Simulation summary

Formula, Symmetry, Theory, Result
Sr5Si7, "P-62m, No. 189", r2SCAN, unscreened plasma energy of free electrons 2.41 eV; least unscreened plasma energy over polarisations 0.83 eV; lowest plasmon 12.90 eV; sunlight absorbed by an opaque piece 59 %; daylight through a 10 nm film 36 %; width of hyperbolic range 0.13 eV
KGaSb, Pmmn, r²SCAN+rVV10, unscreened plasma energy of free electrons 4.38 eV; least unscreened plasma energy over polarisations 0.60 eV; lowest plasmon 1.38 eV; interband onset 0.70 eV; width of clear window above plasmon 0.00 eV; sunlight absorbed by an opaque piece 55 %
Zr2TaC2, "C2/c, No. 15", r2SCAN, unscreened plasma energy of free electrons 3.70 eV; least unscreened plasma energy over polarisations 3.01 eV; lowest plasmon 17.91 eV; sunlight absorbed by an opaque piece 50 %; daylight through a 10 nm film 31 %; width of hyperbolic range 0.00 eV
HoRu3B2, P6/mmm, r2SCAN, unscreened plasma energy of free electrons 4.55 eV; least unscreened plasma energy over polarisations 3.94 eV; plasmonic quality −ε1/ε2 at 633 nm 0.31; sunlight absorbed by an opaque piece 38 %; daylight through a 10 nm film 33 %; mean interband ε2 from 800 to 2500 nm 44
Nb2Ge, I4/mcm, r2SCAN, unscreened plasma energy of free electrons 3.44 eV; least unscreened plasma energy over polarisations 3.11 eV; lowest plasmon 19.66 eV; plasmonic quality −ε1/ε2 at 633 nm 0.01; sunlight absorbed by an opaque piece 42 %; daylight through a 10 nm film 20 %
MnRh2As, "Immm, No. 71", r2SCAN, unscreened plasma energy of free electrons 4.77 eV; least unscreened plasma energy over polarisations 3.66 eV; lowest plasmon 20.02 eV; sunlight absorbed by an opaque piece 46 %; daylight through a 10 nm film 23 %; width of hyperbolic range 0.00 eV
Ta4BC, P2/m, r2SCAN, unscreened plasma energy of free electrons 4.13 eV; least unscreened plasma energy over polarisations 3.89 eV; lowest plasmon 21.92 eV; sunlight absorbed by an opaque piece 47 %; daylight through a 10 nm film 22 %; width of hyperbolic range 0.00 eV
Sr4PtZn3, "Pmm2, No. 25", r2SCAN, unscreened plasma energy of free electrons 3.45 eV; least unscreened plasma energy over polarisations 2.27 eV; lowest plasmon 7.09 eV; plasmonic quality −ε1/ε2 at 633 nm 0.84; sunlight absorbed by an opaque piece 36 %; daylight through a 10 nm film 47 %
Mg2Au9Zn, P4/mmm, r2SCAN, unscreened plasma energy of free electrons 7.87 eV; least unscreened plasma energy over polarisations 7.72 eV; plasmonic quality −ε1/ε2 at 633 nm 1.6; sunlight absorbed by an opaque piece 22 %; daylight through a 10 nm film 44 %; width of hyperbolic range 0.00 eV
PdIrTe4, "P2/m, No. 10", r²SCAN+rVV10, unscreened plasma energy of free electrons 4.10 eV; least unscreened plasma energy over polarisations 3.25 eV; lowest plasmon 18.94 eV; plasmonic quality −ε1/ε2 at 633 nm 0.11; sunlight absorbed by an opaque piece 41 %; daylight through a 10 nm film 22 %
IrGe, "P63/mmc, No. 194", r2SCAN, unscreened plasma energy of free electrons 6.97 eV; least unscreened plasma energy over polarisations 6.06 eV; lowest plasmon 19.88 eV; plasmonic quality −ε1/ε2 at 633 nm 0.55; sunlight absorbed by an opaque piece 36 %; daylight through a 10 nm film 29 %
Mg2RuIn, "Immm, No. 71", r2SCAN, unscreened plasma energy of free electrons 4.04 eV; least unscreened plasma energy over polarisations 2.74 eV; lowest plasmon 13.83 eV; sunlight absorbed by an opaque piece 50 %; daylight through a 10 nm film 36 %; width of hyperbolic range 0.00 eV